Task: estimate the rev-vdW-DF2 result for Ni(CH3N(CH3)CH2CHN(CH3)CH3)Cl2 adsorbed on Ni(111) (remark: some starts fell apart, so it may be short-lived).
Answer: d(N_ads–Ni_surf), shortest 2.03 Å